Simulation summary

Ca$_3$ScSn$_{12}$ in P4/mmm / r2SCAN / Ca 3d PDOS at E$_F$ (states/eV/Ca atom): 0.20 / Sc 3d PDOS at E$_F$ (states/eV/Sc atom): 0.65 / Sn 5s PDOS at E$_F$ (states/eV/Sn atom): 0.044 / Sn 5p PDOS at E$_F$ (states/eV/Sn atom): 0.26
La$_6$Ge$_3$TeSe$_2$ in C2/m / r2SCAN+rVV10 / La 5d PDOS at E$_F$ (states/eV/La atom): 0.10 / La 4f PDOS at E$_F$ (states/eV/La atom): 0.025 / Ge 4s PDOS at E$_F$ (states/eV/Ge atom): 0.00 / Ge 4p PDOS at E$_F$ (states/eV/Ge atom): 0.20 / Te 5s PDOS at E$_F$ (states/eV/Te atom): 0.00 / Te 5p PDOS at E$_F$ (states/eV/Te atom): 0.045
LuOsB$_2$ in Pnma / r2SCAN / Lu 5d PDOS at E$_F$ (states/eV/Lu atom): 0.21 / Lu 4f PDOS at E$_F$ (states/eV/Lu atom): 0.012 / Os 5d PDOS at E$_F$ (states/eV/Os atom): 0.71 / B 2p PDOS at E$_F$ (states/eV/B atom): 0.17
Ho$_5$Si$_3$C in P6$_3$/mcm / r2SCAN / Ho 5d PDOS at E$_F$ (states/eV/Ho atom): 0.68 / Si 3p PDOS at E$_F$ (states/eV/Si atom): 0.64 / C 2p PDOS at E$_F$ (states/eV/C atom): 0.76
BaAuInGa2 in Imm2 / r2SCAN / Ba 5d PDOS at E$_F$ (states/eV/Ba atom): 0.45 / Au 5d PDOS at E$_F$ (states/eV/Au atom): 0.086 / In 5s PDOS at E$_F$ (states/eV/In atom): 0.070 / In 5p PDOS at E$_F$ (states/eV/In atom): 0.37 / Ga 4s PDOS at E$_F$ (states/eV/Ga atom): 0.058 / Ga 4p PDOS at E$_F$ (states/eV/Ga atom): 0.36
VCo$_6$Ga in P4/mmm / r2SCAN / V 3d PDOS at E$_F$ (states/eV/V atom): 0.63 / Co 3d PDOS at E$_F$ (states/eV/Co atom): 0.86 / Ga 4s PDOS at E$_F$ (states/eV/Ga atom): 0.025 / Ga 4p PDOS at E$_F$ (states/eV/Ga atom): 0.37
HfFeSi in P-62m / r2SCAN / Hf 5d PDOS at E$_F$ (states/eV/Hf atom): 0.38 / Fe 3d PDOS at E$_F$ (states/eV/Fe atom): 0.49 / Si 3p PDOS at E$_F$ (states/eV/Si atom): 0.15
AlB2-type MgB2 in P6/mmm / r2SCAN / B 2p PDOS at E$_F$ (states/eV/B atom): 0.30
YFe$_4$Sb$_{12}$ in Im$\bar{3}$ / r2SCAN / Y 4d PDOS at E$_F$ (states/eV/Y atom): 0.36 / Fe 3d PDOS at E$_F$ (states/eV/Fe atom): 0.43 / Sb 5s PDOS at E$_F$ (states/eV/Sb atom): 0.016 / Sb 5p PDOS at E$_F$ (states/eV/Sb atom): 0.10
La2Pd8B in Amm2 / r2SCAN / La 5d PDOS at E$_F$ (states/eV/La atom): 0.25 / La 4f PDOS at E$_F$ (states/eV/La atom): 0.035 / Pd 4d PDOS at E$_F$ (states/eV/Pd atom): 0.28 / B 2p PDOS at E$_F$ (states/eV/B atom): 0.36
NbCuAl in Amm2 / r2SCAN / Nb 4d PDOS at E$_F$ (states/eV/Nb atom): 0.93 / Cu 3d PDOS at E$_F$ (states/eV/Cu atom): 0.15 / Al 3p PDOS at E$_F$ (states/eV/Al atom): 0.16
Nb$_6$RuAu in Pm$\bar{3}$ / r2SCAN / Nb 4d PDOS at E$_F$ (states/eV/Nb atom): 0.67 / Ru 4d PDOS at E$_F$ (states/eV/Ru atom): 0.27 / Au 5d PDOS at E$_F$ (states/eV/Au atom): 0.27
Ba$_2$In$_2$Ga in C2/m / r2SCAN / Ba 5d PDOS at E$_F$ (states/eV/Ba atom): 0.52 / In 5s PDOS at E$_F$ (states/eV/In atom): 0.016 / In 5p PDOS at E$_F$ (states/eV/In atom): 0.50 / Ga 4s PDOS at E$_F$ (states/eV/Ga atom): 0.004 / Ga 4p PDOS at E$_F$ (states/eV/Ga atom): 0.50
Y$_2$BiO$_2$ in I4/mmm / r2SCAN / Y 4d PDOS at E$_F$ (states/eV/Y atom): 0.053 / Bi 6s PDOS at E$_F$ (states/eV/Bi atom): 0.015 / Bi 6p PDOS at E$_F$ (states/eV/Bi atom): 0.42 / O 2p PDOS at E$_F$ (states/eV/O atom): 0.009
Rh$_2$HfGa in P4/mmm / r2SCAN / Rh 4d PDOS at E$_F$ (states/eV/Rh atom): 0.27 / Hf 5d PDOS at E$_F$ (states/eV/Hf atom): 0.29 / Ga 4s PDOS at E$_F$ (states/eV/Ga atom): 0.097 / Ga 4p PDOS at E$_F$ (states/eV/Ga atom): 0.16
Fe$_5$B$_2$As in I4/mcm / r2SCAN / Fe 3d PDOS at E$_F$ (states/eV/Fe atom): 0.58 / B 2p PDOS at E$_F$ (states/eV/B atom): 0.091 / As 4s PDOS at E$_F$ (states/eV/As atom): 0.023 / As 4p PDOS at E$_F$ (states/eV/As atom): 0.11